First-principles data

GGA-PBEsol gives ScInGaN3 (Imm2) a longest center-to-vertex distance in the Ga coordination polyhedron of 1.990 Å.
r²SCAN predicts that HfTi7Si8 (Cm) has a N(E) within ~0.4 eV of E_F of 0.362 states/eV per atom.
GGA-PBEsol predicts that In4PAs2Sb (Pmm2) has a lattice parameter along the a axis of 4.341 Å, a lattice parameter b of 8.717 Å, a unit cell dimension c of 6.127 Å, a crystallographic density D_x of 5.457 g cm⁻³, an average nearest-neighbour interatomic distance of 2.617 Å and a minimum first-shell coordination distance d_min of In of 2.550 Å.
rSCAN predicts that a sheet of HfPtS4 (+1.5% biaxial strain in its plane) has an E_vac − E_VBM of 6.63 eV.
PBE+D3(BJ) gives W2Mo2S5Se3 (Pm) (+2.4% axial strain along [100] at fixed cross-section) a theoretical direct band gap of 1.327 eV.
r²SCAN+rVV10 predicts that Pb2ZrTiO6 (I4mm) (remark: without LO-TO splitting) has a highest optical phonon frequency at Γ of 819 1/cm.
PBE+D3 gives In2Ga2AlP5 (R3m) an electron effective mass m* of 0.09 m_e.
PET-OMAD-S (machine-learned potential) gives TlInSSe (P4/mmm) a C44 of 14.37 GPa, an isotropic Poisson ratio (VRH) of 0.378, an aggregate compressional wave velocity V_P of 3.216 km s⁻¹, a transverse elastic wave velocity in the polycrystal of 1.424 km s⁻¹ and an elastic-constant Debye temperature T_D of 165.8 K.
GGA-PBE gives PrCo10Ga3 (Fmm2) a volume per atom of 13.2 Å³/atom.
LDA gives TiFePb (P-62m) (P = 2 GPa) a N(E) within ~0.2 eV of E_F of 0.943 states/eV per atom, a near-E_F spin polarization of -45.23 % and a maximum local spin moment of 1.929 μ_B.
GGA-PBE gives Ta2NbVO10 (Pm) (at 1.5 GPa) a volume per atom of 13.6 Å³/atom.
PET-MAD-S 1.6 (machine-learned potential) gives cubic Laves phase Au2Pb a shear modulus (VRH average) of 12.24 GPa, a Hill-averaged Young's modulus of 35.09 GPa, a C11 of 99.20 GPa, a C12 of 82.28 GPa, a C44 of 15.68 GPa and an isotropic Poisson ratio (VRH) of 0.433.
GGA-PBEsol predicts that Ba2TiSnO6 (P4/mmm) (remark: doubtful: it includes the strain energy of another functional's geometry) has a formation energy of -2.85 eV per atom.
GGA-PBEsol gives AgSn2 (Fm-3m) a crystallographic density D_x of 7.702 g cm⁻³, an average nearest-neighbour interatomic distance of 2.892 Å, a lattice parameter along the a axis of 6.678 Å and a mean bond length between the Ag site and its 8 nearest neighbours of 2.892 Å.
GW (G0W0@PBE) gives MoSeTe (R3m) a theoretical direct band gap of 1.609 eV.
vdW-DF2 gives Mg3Zn5O8 (C2) a theoretical energy band gap of 1.77 eV.